Computed values

We ran binary-encounter-Bethe (BEB) theory on G0W0 levels//ωB97X-D3(BJ) on gaseous YCl2(OtBu) (name: (tert-butoxo)dichloroyttrium) (remark: not checked against measurements) and found that its total electron-impact ionization cross section at 100 eV is 23.7 Å², its total electron-impact ionization cross section at 200 eV is 18.7 Å², its total electron-impact ionization cross section at 500 eV is 10.9 Å² and its total electron-impact ionization cross section at 1000 eV is 6.58 Å².